InSb (F-43m): calculated and measured properties

### Lattice thermal conductivity at 300 K
| source | value | notes |
|---|---|---|
| experiment | 0.166 W/(cm K), or 16.6 W/(m K) | thermal conductivity, 298 K |
| experiment | 18 W/(m K) | thermal conductivity, zincblende, 298 K |
| Boltzmann equation in PET-MAD, on a structure that the potential relaxed and DFT didn't, by the Boltzmann equation in a learned potential | 16.43 W/(m K) | calculated |